Relaxed structures from a DFT study of interstitial Mo in BiSbTe3 (P2/m)

They can include metastable forms and reference structures, such as a clean host or a free molecule. Learned potentials proposed many of the starting structures, and made any amorphous part.

A periodic cell (Bi20MoSb20Te60, charge +2, atomic moments summing to 3.2 μB), relaxed in r2SCAN+rVV10:
101
Lattice="10.0357 4.3389 -10.3972 -2.5098 13.0166 10.3928 12.5419 4.3389 10.384" pbc="T T T"
Te 7.586 4.339 -6.668
Te 11.214 6.503 -6.623
Te 13.905 6.535 -3.792
Te 9.978 4.359 -3.71
Te 6.329 6.53 -3.74
Te 9.955 8.693 -3.681
Bi 12.563 8.695 -2.071
Bi 5.028 4.344 -2.038
Sb 8.756 6.524 -1.981
Sb 16.319 6.633 -2.011
Sb 8.84 10.881 -1.947
Te 15.077 8.675 -0.056
Te 3.773 2.174 0.028
Te 7.529 4.335 -0.013
Te 3.748 6.512 -0.003
Te 11.301 6.506 -0.002
Te 7.52 8.683 0.007
Te 11.276 10.847 -0.032
Te 18.813 10.848 -0.009
Te 11.287 15.187 -0.004
Te 7.515 17.345 0.017
Te 7.573 13.02 0.055
Sb 13.756 15.234 1.928
Bi 10.074 4.369 1.978
Sb 6.292 6.494 1.976
Sb 13.825 6.538 1.99
Bi 10.02 8.676 2.032
Sb 21.343 10.796 1.983
Sb 13.826 10.895 2.04
Bi 17.581 13.01 1.99
Bi 9.998 17.347 2.042
Bi 2.486 4.325 2.066
Bi 2.453 8.65 2.087
Bi 17.547 8.688 2.071
Sb 6.28 10.818 2.054
Bi 10.021 13.009 2.079
Sb 6.29 15.177 2.051
Te 5.094 4.325 3.677
Te 8.721 6.49 3.736
Te 5.071 8.66 3.704
Te 12.615 8.704 3.687
Te 5.086 13.012 3.734
Te 12.643 13.046 3.688
Te 20.131 12.999 3.689
Te 16.278 15.254 3.709
Te 12.605 17.355 3.677
Te 1.145 6.484 3.788
Te 16.229 6.529 3.782
Te 8.721 10.836 3.785
Te 16.245 10.895 3.761
Te 8.723 15.188 3.794
Mo 17.558 17.356 5.188
Te 3.834 6.518 6.619
Te 11.345 6.463 6.619
Te 3.815 10.849 6.595
Te 11.361 10.83 6.598
Te 3.817 15.199 6.601
Te 11.396 15.182 6.616
Te 18.824 15.229 6.637
Te 7.459 4.359 6.69
Te -0.066 8.68 6.711
Te 7.463 8.679 6.662
Te 14.975 8.655 6.692
Te 7.454 13.024 6.654
Te 14.97 12.973 6.711
Te 15.111 17.349 6.689
Sb 13.765 6.463 8.337
Bi 2.541 8.69 8.347
Bi 10.044 8.67 8.308
Sb 6.249 10.858 8.336
Bi 2.517 13.027 8.31
Bi 10.048 13.018 8.294
Sb 6.26 15.218 8.331
Bi 10.086 17.385 8.301
Bi 10.009 4.349 8.391
Sb 6.247 6.562 8.396
Sb 13.765 10.82 8.391
Bi 17.517 12.989 8.402
Sb 13.777 15.063 8.445
Sb -1.218 10.801 8.458
Bi 17.555 17.343 8.587
Te 8.798 10.824 10.334
Te 4.966 13.017 10.332
Te 12.539 13.034 10.346
Te 8.801 15.22 10.323
Te 5.025 8.691 10.37
Te 12.513 8.683 10.435
Te 16.28 15.154 10.45
Te 12.541 17.341 10.428
Te 16.283 19.549 10.438
Bi 7.526 13.031 12.186
Sb 3.699 15.154 12.335
Sb 11.303 15.311 12.328
Sb 11.271 10.726 12.39
Bi 15.033 17.356 12.479
Te 9.969 13.026 14.084
Te 6.258 15.144 14.134
Te 10.111 17.401 14.062
Te 13.685 15.192 14.158
Te 8.801 15.12 17.065
Te 12.439 17.328 17.084

A periodic cell (Bi20MoSb20Te60), relaxed in r2SCAN+rVV10:
101
Lattice="10.0357 4.3389 -10.3972 -2.5098 13.0166 10.3928 12.5419 4.3389 10.384" pbc="T T T"
Te 10.023 4.359 -10.356
Te 7.587 4.332 -6.697
Te 11.214 6.5 -6.622
Te 6.329 6.471 -3.758
Te 13.874 6.503 -3.761
Te 9.985 4.31 -3.695
Te 9.95 8.656 -3.696
Bi 5.013 4.322 -2.028
Sb 8.774 6.463 -2.013
Sb 16.305 6.47 -1.971
Bi 12.55 8.677 -2.043
Sb 8.7 10.756 -1.975
Te 7.552 8.704 -0.055
Te 3.759 2.148 0.005
Te 7.527 4.339 0.004
Te 3.758 6.48 0.04
Te 11.298 6.51 -0.011
Te 15.065 8.677 -0.027
Te 11.292 10.868 -0.042
Te 7.517 12.992 0.03
Te 11.313 15.188 0.014
Bi 2.5 4.325 2.04
Bi 10.001 4.344 2.046
Sb 6.267 6.484 2.048
Sb 13.86 6.542 1.976
Bi 10.048 8.689 2.009
Bi 17.565 8.662 1.998
Sb 13.813 10.849 1.959
Sb 21.344 10.812 2.005
Sb 6.305 10.866 2.007
Bi 10.037 13.013 2.022
Bi 17.56 13.023 2.02
Sb 6.293 15.188 1.986
Sb 13.81 15.174 1.988
Bi 10.022 17.347 2.029
Bi 2.49 8.675 2.082
Te 5.09 4.343 3.707
Te 5.102 8.673 3.697
Te 12.63 8.702 3.663
Te 16.241 10.835 3.717
Te 5.099 13.023 3.687
Te 12.626 13.013 3.678
Te 20.134 13.021 3.675
Te 16.246 15.177 3.738
Te 12.622 17.354 3.688
Te 1.206 6.518 3.801
Te 8.727 6.545 3.757
Te 16.255 6.518 3.754
Te 8.733 10.852 3.755
Te 8.716 15.177 3.752
Te 3.825 6.509 6.606
Te -0.138 8.838 6.629
Te 3.957 10.854 6.645
Te 18.836 15.086 6.647
Te 3.819 15.181 6.625
Te 11.364 15.188 6.64
Te 7.49 4.367 6.66
Te 11.322 6.607 6.651
Te 7.471 8.704 6.7
Te 14.966 8.688 6.711
Te 11.362 10.888 6.658
Te 7.488 13.023 6.729
Te 14.975 13.017 6.699
Te 15.003 17.338 6.692
Bi 10.049 4.39 8.318
Sb 6.276 6.501 8.342
Bi 2.554 8.72 8.303
Bi 2.556 13.001 8.304
Bi 17.586 17.298 8.342
Sb 13.718 6.62 8.42
Bi 10.018 8.738 8.381
Sb 6.31 10.859 8.435
Sb 13.766 10.915 8.44
Bi 10.058 13.042 8.389
Bi 17.539 12.961 8.375
Sb 6.297 15.186 8.447
Sb 13.793 15.191 8.397
Bi 10.06 17.364 8.361
Sb -1.247 10.854 8.52
Te 8.792 6.493 10.342
Te 5 8.681 10.349
Te 12.568 8.649 10.36
Te 4.989 13.026 10.375
Te 12.56 13.04 10.423
Te 8.745 15.202 10.407
Te 16.33 15.201 10.357
Te 12.577 17.399 10.369
Te 16.33 19.524 10.35
Te 8.824 10.888 10.458
Sb 11.312 10.885 12.443
Sb 3.765 15.166 12.374
Bi 15.048 17.356 12.434
Bi 7.529 13.047 12.456
Sb 11.267 15.274 12.566
Te 6.199 15.204 14.168
Te 10.031 17.516 14.222
Te 10.016 12.866 14.305
Te 14.008 15.193 14.37
Mo 11.336 15.172 15.169
Te 9.005 15.184 16.96
Te 12.397 17.187 17.017

A periodic cell (Bi20MoSb20Te60, charge +1, atomic moments summing to 0.9 μB), relaxed in r2SCAN+rVV10:
101
Lattice="10.0357 4.3389 -10.3972 -2.5098 13.0166 10.3928 12.5419 4.3389 10.384" pbc="T T T"
Te 10.014 4.359 -10.345
Te 7.584 4.337 -6.686
Te 11.204 6.491 -6.607
Te 6.326 6.468 -3.752
Te 13.875 6.51 -3.767
Te 9.976 4.309 -3.692
Te 9.942 8.657 -3.684
Bi 5 4.293 -2.066
Sb 8.772 6.464 -2.009
Sb 16.308 6.482 -1.987
Bi 12.543 8.675 -2.04
Sb 8.688 10.739 -1.938
Te 3.762 2.144 0.018
Te 7.524 4.338 0.025
Te 11.296 6.505 -0.008
Te 7.54 8.694 -0.039
Te 15.063 8.676 -0.02
Te 11.288 10.862 -0.029
Te 7.509 12.985 0.048
Te 11.303 15.182 0.019
Te 3.752 6.464 0.058
Sb 13.873 6.565 1.937
Bi 9.96 4.324 2.016
Bi 2.505 8.6 2.035
Bi 10.045 8.679 2.013
Bi 17.565 8.683 2.008
Sb 21.335 10.821 2.022
Sb 6.287 10.855 2.025
Sb 13.806 10.853 1.97
Bi 10.028 13 2.04
Bi 17.554 13.023 2.023
Sb 6.293 15.186 2.01
Sb 13.81 15.167 2.009
Bi 10.013 17.341 2.042
Bi 2.494 4.297 2.051
Sb 6.265 6.47 2.069
Te 5.081 4.331 3.721
Te 16.254 6.527 3.738
Te 5.08 8.662 3.708
Te 12.63 8.692 3.66
Te 16.237 10.845 3.728
Te 5.08 13.021 3.695
Te 12.618 13.009 3.69
Te 20.126 13.032 3.675
Te 16.242 15.182 3.734
Te 12.613 17.347 3.701
Te 1.19 6.502 3.789
Te 8.727 6.529 3.758
Te 8.724 10.839 3.763
Te 8.712 15.172 3.768
Te 7.497 4.385 6.644
Te 3.82 6.508 6.61
Te 11.341 6.596 6.646
Te 3.915 10.853 6.641
Te 3.824 15.164 6.637
Te 11.362 15.192 6.628
Te 7.468 8.707 6.693
Te 14.961 8.666 6.707
Te -0.145 8.822 6.673
Te 11.366 10.882 6.65
Te 7.474 13.027 6.725
Te 14.976 13.014 6.697
Te 18.832 15.08 6.669
Te 15.009 17.34 6.688
Bi 10.046 4.409 8.31
Sb 6.278 6.512 8.33
Bi 2.556 8.709 8.322
Bi 2.55 12.982 8.328
Bi 10.059 17.372 8.347
Sb 13.707 6.613 8.445
Bi 10.019 8.74 8.379
Sb 6.301 10.86 8.43
Sb 13.758 10.914 8.436
Bi 10.056 13.044 8.371
Bi 17.532 12.955 8.383
Sb 13.795 15.196 8.376
Bi 17.578 17.28 8.365
Sb 6.305 15.183 8.454
Sb -1.252 10.845 8.571
Te 8.791 6.5 10.342
Te 12.586 17.421 10.338
Te 4.997 8.678 10.354
Te 12.553 8.662 10.372
Te 8.799 10.883 10.429
Te 5.004 13.019 10.398
Te 12.557 13.023 10.399
Te 8.772 15.198 10.406
Te 16.318 15.192 10.366
Te 16.327 19.532 10.359
Sb 11.306 10.9 12.433
Bi 7.523 13.06 12.443
Sb 3.75 15.153 12.389
Bi 15.064 17.421 12.384
Sb 11.361 15.31 12.572
Te 6.191 15.195 14.167
Te 13.918 15.194 14.245
Te 10.048 17.469 14.178
Te 9.999 12.848 14.333
Mo 11.314 15.165 15.262
Te 8.977 15.175 16.992
Te 12.399 17.206 17.067

A periodic cell (Bi10MoSb10Te30, charge +2, atomic moments summing to 3.2 μB), relaxed in r2SCAN+rVV10 with forces of up to 0.12 eV/Å left:
51
Lattice="-7.5259 8.6777 0.0044 5.0161 4.3389 10.3884 2.5098 8.6777 -10.3928" pbc="T T T"
Te 2.482 8.72 -10.357
Sb 1.316 10.834 -8.377
Bi -2.614 13.101 -8.328
Te 0.072 8.712 -6.662
Te 0.1 13.087 -6.719
Te 3.709 10.84 -6.601
Te -3.871 15.228 -6.564
Mo 1.226 15.23 -5.118
Te -1.24 6.518 -3.755
Te -1.256 10.848 -3.772
Te 2.389 8.724 -3.668
Te -5.111 13.067 -3.681
Te -1.229 15.209 -3.683
Te 2.376 13.104 -3.618
Bi -2.547 8.636 -2.061
Sb 1.237 6.516 -1.97
Sb 1.117 10.774 -2.002
Sb -6.277 10.88 -2.015
Bi -2.546 12.932 -1.961
Bi 5.04 13.124 -1.985
Bi -2.577 17.477 -1.95
Sb 1.196 15.181 -1.777
Te -0.018 4.334 -0.028
Te -3.811 6.523 -0.01
Te 3.727 6.542 0.024
Te -0.026 8.732 -0.024
Te -3.796 10.891 0.03
Te 3.727 10.866 0.028
Te -0.031 13.03 0.059
Te 3.745 15.244 0.059
Te -0.043 17.415 0.067
Sb -1.266 6.545 1.782
Bi 2.502 4.272 2.015
Bi 2.465 8.82 2.029
Sb 6.207 10.867 2.045
Sb -1.188 10.977 2.044
Sb -1.306 15.238 2.014
Bi -5.102 8.634 2.074
Bi 2.481 13.127 2.103
Te 1.132 6.55 3.725
Te -2.414 8.617 3.66
Te 5.042 8.691 3.723
Te -2.45 13.034 3.714
Te 1.194 10.93 3.815
Te 1.175 15.243 3.799
Te 3.793 6.529 6.619
Te -0.154 8.727 6.744
Te -3.781 10.919 6.664
Te -0.14 13.042 6.703
Bi 2.543 8.66 8.385
Sb -1.399 10.905 8.424

A periodic cell (Bi20MoSb20Te60, charge +2, atomic moments summing to 3.2 μB), relaxed in r2SCAN+rVV10:
101
Lattice="10.0357 4.3389 -10.3972 -2.5098 13.0166 10.3928 12.5419 4.3389 10.384" pbc="T T T"
Te 7.603 4.347 -6.682
Te 11.199 6.513 -6.645
Te 6.346 6.531 -3.789
Te 9.996 4.334 -3.714
Te 13.889 6.497 -3.728
Te 9.997 8.693 -3.709
Bi 5.033 4.358 -2.092
Sb 8.793 6.527 -2.06
Bi 12.573 8.777 -2.02
Sb 8.778 10.877 -2.037
Sb 16.294 6.498 -1.778
Te 3.751 2.169 -0.051
Te 7.537 4.356 -0.062
Te 3.769 6.495 -0.013
Te 11.3 6.514 -0.003
Te 7.528 8.669 0.009
Te 15.043 8.694 0.033
Te 18.809 10.826 -0.01
Te 11.299 10.862 -0.03
Te 7.527 13.017 -0.019
Sb 6.361 6.581 1.929
Sb 13.855 15.131 1.939
Bi 2.438 4.306 2.004
Bi 10.035 4.43 1.962
Sb 13.809 6.505 2.029
Bi 2.516 8.666 2.012
Bi 10.04 8.707 2.026
Sb 13.812 10.838 2.035
Sb 21.314 10.832 1.974
Sb 6.28 10.864 1.991
Bi 10.041 13.048 2.046
Bi 17.557 12.971 2.015
Sb 6.293 15.189 2.036
Bi 9.989 17.395 2.004
Bi 17.552 8.67 2.062
Te 12.635 17.425 3.637
Te 5.116 4.278 3.652
Te 1.194 6.5 3.743
Te 8.729 6.541 3.736
Te 5.1 8.677 3.665
Te 12.605 8.685 3.708
Te 8.718 10.872 3.744
Te 5.089 13.02 3.708
Te 12.624 13.044 3.681
Te 20.136 13.014 3.684
Te 16.236 15.158 3.742
Te 16.241 6.502 3.778
Te 16.236 10.848 3.777
Te 8.733 15.211 3.755
Mo 13.799 19.523 5.192
Te 3.835 6.528 6.628
Te 11.339 6.479 6.615
Te 3.832 10.841 6.588
Te 11.35 10.817 6.624
Te 11.339 15.148 6.631
Te 3.828 15.184 6.585
Te 18.877 15.191 6.624
Te 7.439 4.27 6.73
Te 7.446 8.646 6.688
Te -0.065 8.674 6.683
Te 14.978 8.67 6.66
Te 7.464 13.004 6.655
Te 14.967 13.013 6.704
Te 14.957 17.407 6.712
Sb 13.78 6.501 8.331
Bi 10.03 8.642 8.325
Sb 6.257 10.852 8.328
Bi 2.517 13.018 8.305
Bi 10.027 12.982 8.34
Sb 6.257 15.182 8.336
Bi 10.084 4.295 8.367
Sb 6.214 6.559 8.431
Bi 2.513 8.717 8.351
Sb 13.789 10.825 8.377
Sb -1.244 10.855 8.394
Bi 17.554 13.023 8.354
Sb 13.706 15.108 8.441
Bi 10.032 17.258 8.405
Bi 17.634 17.383 8.366
Te 5.028 12.994 10.334
Te 5.017 8.677 10.382
Te 12.544 8.672 10.389
Te 8.769 10.828 10.397
Te 1.26 10.863 10.379
Te -2.507 13.014 10.387
Te 12.539 13.019 10.357
Te 8.765 15.173 10.368
Te 16.3 15.193 10.379
Te 12.53 17.334 10.424
Te 16.32 19.52 10.418
Sb 3.778 15.19 12.139
Sb 11.293 10.809 12.401
Bi 7.497 12.911 12.391
Sb 11.273 15.162 12.424
Bi 15.037 17.33 12.455
Te 10.075 12.996 14.076
Te 6.171 15.192 14.09
Te 10.071 17.354 14.081
Te 13.72 15.16 14.151
Te 8.87 15.175 17.015
Te 12.464 17.341 17.05

A periodic cell (Bi10MoSb10Te30, charge +2, atomic moments summing to 3.2 μB), relaxed in r2SCAN+rVV10 with forces of up to 0.13 eV/Å left:
51
Lattice="-7.5259 8.6777 0.0044 5.0161 4.3389 10.3884 2.5098 8.6777 -10.3928" pbc="T T T"
Te -4.992 17.352 -10.35
Sb 1.259 10.88 -8.392
Bi -2.493 13.129 -8.385
Te 0.109 8.668 -6.704
Te 0.083 13.011 -6.683
Te 3.729 10.877 -6.609
Te -3.768 15.233 -6.596
Te -1.219 6.541 -3.766
Te -1.171 10.847 -3.804
Te -1.19 15.156 -3.78
Te 2.424 8.68 -3.71
Te -5.131 12.98 -3.693
Te 2.473 13.035 -3.705
Bi -2.451 8.747 -2.05
Bi -2.44 12.963 -2.057
Bi -2.498 17.279 -2.084
Sb 1.17 6.542 -2.007
Sb 1.3 10.849 -2.029
Bi 5.056 12.919 -2.011
Sb 1.29 15.16 -2.009
Sb -6.271 10.828 -1.783
Te 0.023 4.358 0.032
Te -3.736 6.502 0.002
Te 0.02 8.668 -0.02
Te -3.74 10.862 0.028
Te 3.785 10.855 -0.004
Te 0.013 12.996 -0.045
Te -3.755 15.164 -0.022
Te 3.783 15.188 -0.005
Te 0.013 17.363 -0.023
Sb -1.221 15.239 1.77
Bi 2.472 4.392 2.046
Sb -1.258 6.515 2.047
Bi 2.484 8.62 2.03
Sb -1.145 10.856 2.017
Sb 6.387 10.947 2.032
Bi 2.539 12.948 1.989
Bi -4.995 8.76 2.094
Te 5.16 8.614 3.645
Te -2.383 8.676 3.711
Te -2.379 13.02 3.708
Te 1.193 15.201 3.727
Te 1.211 6.516 3.801
Te 1.259 10.814 3.762
Mo -1.227 15.181 5.206
Te 3.867 6.5 6.65
Te -3.717 10.796 6.609
Te -0.074 8.702 6.704
Te -0.103 13.063 6.736
Bi 2.507 8.759 8.397
Sb -1.327 10.768 8.36

A periodic cell (Bi20MoSb20Te60, charge +2, atomic moments summing to 3.2 μB), relaxed in r2SCAN+rVV10:
101
Lattice="10.0357 4.3389 -10.3972 -2.5098 13.0166 10.3928 12.5419 4.3389 10.384" pbc="T T T"
Te 7.622 4.278 -6.736
Te 11.238 6.541 -6.653
Te 6.343 6.529 -3.761
Te 13.846 6.478 -3.773
Te 9.942 4.267 -3.656
Te 9.955 8.647 -3.701
Sb 16.286 6.5 -2.056
Bi 12.537 8.643 -2.063
Sb 8.764 10.852 -2.058
Bi 5.047 4.438 -2.014
Sb 8.722 6.561 -1.957
Te 7.534 12.994 -0.054
Te 3.774 2.175 0.007
Te 7.516 4.355 0.043
Te 3.772 6.523 -0.022
Te 11.281 6.487 -0.001
Te 7.524 8.675 -0.005
Te 15.051 8.672 0.001
Te 11.277 10.828 0.01
Te 18.817 10.834 -0.016
Te 11.274 15.175 -0.018
Sb 6.286 15.192 1.753
Sb 6.326 10.793 1.949
Sb 21.41 10.921 1.925
Bi 2.513 4.369 2.035
Sb 6.284 6.499 2.048
Sb 13.786 6.493 1.983
Bi 10.028 8.634 2.025
Bi 17.486 8.645 2
Sb 13.8 10.812 2.015
Bi 10.003 12.914 2.003
Bi 17.564 13.005 2.01
Sb 13.781 15.163 2.038
Bi 10.035 17.448 1.967
Bi 10.025 4.332 2.072
Bi 2.512 8.708 2.051
Te 5.105 13.083 3.646
Te 5.078 4.344 3.718
Te 16.213 6.511 3.747
Te 5.095 8.704 3.69
Te 12.608 8.675 3.692
Te 16.242 10.838 3.741
Te 12.58 12.995 3.689
Te 20.151 13.016 3.661
Te 8.683 15.195 3.706
Te 12.579 17.355 3.694
Te 1.191 6.533 3.752
Te 8.709 6.51 3.787
Te 8.706 10.821 3.751
Te 16.228 15.159 3.765
Mo 6.269 15.183 5.193
Te 3.822 6.479 6.633
Te 11.361 6.528 6.608
Te 3.811 10.809 6.642
Te 11.348 10.851 6.635
Te 11.378 15.176 6.626
Te 18.881 15.18 6.585
Te 7.451 4.332 6.67
Te -0.064 8.668 6.668
Te 7.437 8.673 6.713
Te 15.011 8.692 6.685
Te 14.983 13.013 6.68
Te 7.427 13.069 6.722
Te 3.855 15.173 6.677
Te 14.972 17.341 6.662
Bi 10.047 4.359 8.305
Sb 13.81 6.527 8.334
Sb -1.271 10.845 8.346
Bi 17.562 13.057 8.346
Bi 17.566 17.358 8.301
Sb 6.258 6.486 8.387
Bi 2.499 8.644 8.351
Bi 10.025 8.683 8.364
Sb 6.179 10.77 8.45
Sb 13.792 10.878 8.359
Bi 2.505 12.919 8.416
Bi 10.103 13.044 8.373
Sb 13.805 15.194 8.391
Bi 10.079 17.311 8.371
Sb 6.256 15.177 8.629
Te 12.551 4.354 10.335
Te 16.291 19.524 10.339
Te 5.01 8.681 10.369
Te 12.543 8.668 10.402
Te 8.772 10.855 10.389
Te 5.002 12.995 10.437
Te 12.54 13.016 10.373
Te 8.791 15.181 10.428
Te 16.311 15.202 10.374
Te 12.54 17.352 10.383
Sb 11.295 10.864 12.384
Sb 3.773 15.183 12.432
Sb 11.306 15.189 12.431
Bi 15.003 17.394 12.395
Bi 7.508 12.991 12.466
Te 10.104 13.018 14.101
Te 13.747 15.211 14.146
Te 10.109 17.363 14.105
Te 6.203 15.181 14.181
Te 8.841 15.186 16.98
Te 12.502 17.35 17.073

A periodic cell (Bi10MoSb10Te30, charge +2, atomic moments summing to 3.2 μB), relaxed in r2SCAN+rVV10 with forces of up to 0.18 eV/Å left:
51
Lattice="-7.5259 8.6777 0.0044 5.0161 4.3389 10.3884 2.5098 8.6777 -10.3928" pbc="T T T"
Bi -2.47 13.032 -8.586
Sb 1.345 10.71 -8.438
Te 0.171 8.581 -6.72
Te 0.015 13.003 -6.716
Te -3.75 15.131 -6.676
Te 3.745 10.796 -6.649
Mo -2.467 13.018 -5.261
Te -1.15 6.521 -3.759
Te -1.217 15.128 -3.76
Te 2.407 8.74 -3.684
Te -1.234 10.899 -3.735
Te -4.948 13.001 -3.702
Te 2.454 12.979 -3.709
Bi -2.518 8.651 -2.076
Bi 5.112 12.976 -2.107
Sb 1.259 6.577 -1.967
Sb -6.225 10.76 -1.98
Sb 1.308 10.886 -1.964
Sb 1.348 15.096 -1.964
Bi -2.537 17.334 -2.048
Bi -2.472 13.008 -1.829
Te 3.801 15.133 -0.076
Te 0.042 4.314 -0.008
Te -3.705 6.521 -0.034
Te 0.026 8.601 0.002
Te -7.475 8.71 0.007
Te -3.732 10.809 0.026
Te 3.786 10.823 -0.013
Te -0.014 17.31 -0.048
Te 0.074 13.023 0.058
Te -3.727 15.205 0.069
Sb 6.264 10.763 1.93
Bi 2.49 4.325 2.04
Sb -1.219 6.577 1.999
Bi 2.6 13.021 2.043
Sb -1.254 15.234 1.961
Bi -4.906 8.683 2.051
Bi 2.492 8.677 2.101
Sb -1.191 10.92 2.072
Te -2.359 8.686 3.722
Te 5.145 8.681 3.698
Te -2.398 13.013 3.697
Te 1.222 6.481 3.783
Te 1.249 10.874 3.792
Te 1.274 15.195 3.776
Te 3.873 6.49 6.602
Te -3.682 10.783 6.596
Te -0.033 8.636 6.699
Te -0.068 12.97 6.674
Bi 2.625 8.654 8.338
Sb -1.224 10.745 8.314

A periodic cell (Bi20MoSb20Te60, charge +2, atomic moments summing to 3.2 μB), relaxed in r2SCAN+rVV10:
101
Lattice="10.0357 4.3389 -10.3972 -2.5098 13.0166 10.3928 12.5419 4.3389 10.384" pbc="T T T"
Te 7.588 4.334 -6.722
Te 11.274 6.452 -6.685
Te 6.376 6.558 -3.783
Te 10.108 4.338 -3.699
Te 13.813 6.461 -3.727
Te 9.962 8.719 -3.705
Bi 5.068 4.382 -2.091
Sb 16.326 6.457 -1.968
Sb 8.804 6.643 -2.004
Bi 12.512 8.69 -2.012
Sb 8.749 10.911 -1.996
Te 3.779 2.211 -0.075
Te 7.561 8.674 -0.068
Te 7.52 4.319 0.028
Te 3.775 6.515 -0.014
Te 11.264 6.54 0.04
Te 15.037 8.661 0
Te 11.285 10.851 -0.015
Te 18.808 10.853 -0.004
Te 7.53 13.037 -0.029
Te 15.005 13.03 0.039
Bi 10.027 17.373 1.771
Sb 21.263 10.824 1.926
Sb 6.24 15.245 1.937
Bi 2.533 4.366 1.979
Sb 6.293 6.538 1.975
Sb 13.81 6.493 2.02
Bi 2.495 8.675 2.019
Bi 17.523 8.675 2.011
Sb 13.82 10.791 1.971
Sb 6.292 10.899 2.019
Bi 10.056 13.012 1.983
Bi 17.54 13.001 2.029
Sb 13.764 15.06 1.975
Bi 10.017 4.34 2.073
Bi 10.014 8.7 2.069
Te 5.085 4.382 3.658
Te 1.189 6.483 3.73
Te 5.087 8.688 3.664
Te 12.601 8.659 3.695
Te 16.228 10.827 3.741
Te 5.117 13.032 3.673
Te 12.606 12.983 3.677
Te 20.134 12.988 3.654
Te 8.755 15.245 3.696
Te 12.456 17.365 3.673
Te 8.703 6.525 3.763
Te 16.244 6.5 3.758
Te 8.724 10.889 3.756
Te 16.195 15.145 3.755
Mo 10.026 17.36 5.191
Te 3.811 6.475 6.617
Te 11.335 6.535 6.599
Te 3.827 10.84 6.604
Te 11.342 10.88 6.637
Te 3.862 15.195 6.62
Te 18.881 15.215 6.62
Te 7.415 4.333 6.697
Te -0.072 8.703 6.67
Te 7.443 8.673 6.704
Te 14.996 8.724 6.684
Te 7.446 12.982 6.706
Te 14.976 13.051 6.703
Te 11.295 15.247 6.659
Te 14.978 17.366 6.689
Bi 10.03 4.351 8.295
Sb 13.78 6.547 8.325
Bi 2.516 8.665 8.299
Bi 10.035 8.689 8.347
Sb -1.281 10.869 8.345
Bi 2.513 13.023 8.295
Bi 17.569 13.04 8.326
Bi 17.583 17.367 8.344
Sb 6.24 6.464 8.35
Sb 6.238 10.826 8.391
Sb 13.766 10.871 8.402
Bi 9.997 12.997 8.388
Sb 6.249 15.06 8.438
Sb 13.848 15.217 8.428
Bi 10.031 17.348 8.593
Te 12.484 4.349 10.315
Te 1.268 10.822 10.329
Te 5.01 13.042 10.338
Te 12.542 8.677 10.363
Te 8.754 10.847 10.38
Te 12.53 13.023 10.387
Te 8.755 15.155 10.442
Te 16.305 15.186 10.361
Te 12.589 17.352 10.437
Te 16.3 19.529 10.374
Sb 11.305 10.83 12.35
Sb 3.771 15.318 12.323
Sb 11.293 15.152 12.428
Bi 7.464 12.983 12.458
Bi 15.044 17.351 12.459
Te 10.076 12.972 14.069
Te 6.161 15.184 14.143
Te 10.094 17.335 14.1
Te 13.739 15.165 14.153
Te 8.826 15.201 16.994
Te 12.47 17.381 17.045

A periodic cell (Bi10MoSb10Te30), relaxed in r2SCAN+rVV10:
51
Lattice="-7.5259 8.6777 0.0044 5.0161 4.3389 10.3884 2.5098 8.6777 -10.3928" pbc="T T T"
Sb 1.24 10.848 -8.408
Bi -2.515 13.093 -8.384
Te 0.085 8.659 -6.74
Te 0.063 12.975 -6.73
Te 3.677 10.926 -6.569
Te -3.862 15.134 -6.587
Te -1.153 6.486 -3.855
Te -1.24 10.88 -3.855
Te 2.408 8.697 -3.688
Te -5.133 13.026 -3.693
Te 2.332 13.005 -3.699
Te -1.282 15.107 -3.724
Bi -2.528 8.649 -2.3
Sb 1.229 6.455 -2.019
Sb -6.308 10.8 -1.991
Sb 1.215 10.869 -2.023
Bi -2.525 12.954 -2.026
Bi 5.018 13.013 -2.023
Sb 1.238 15.146 -1.995
Bi -2.519 17.327 -2.021
Te 7.422 12.976 -0.155
Te 0.141 4.155 -0.133
Te 3.707 10.85 -0.056
Te 0.063 13.162 -0.128
Te 3.762 15.23 -0.052
Te 3.75 6.498 -0.015
Te -3.688 6.641 0.04
Te -0.134 8.679 0.029
Te 0.018 17.383 -0.047
Te -3.688 10.718 0.076
Mo -2.461 8.671 1.778
Sb -1.081 6.325 1.905
Sb 6.27 10.833 1.942
Bi 2.447 8.692 1.998
Sb -1.111 11.052 2.002
Bi 2.502 13.048 1.988
Sb -1.224 15.255 1.971
Bi 2.547 4.321 2.06
Bi -5.295 8.704 2.081
Te 5.084 8.684 3.638
Te -2.423 13.055 3.738
Te 1.218 15.21 3.717
Te 1.256 6.508 3.757
Te 1.281 10.861 3.761
Te -2.435 8.575 4.228
Te -0.082 12.978 6.501
Te 0.069 8.727 6.644
Te -3.727 10.859 6.605
Te 3.822 6.533 6.658
Sb -1.225 10.849 8.23
Bi 2.559 8.697 8.372
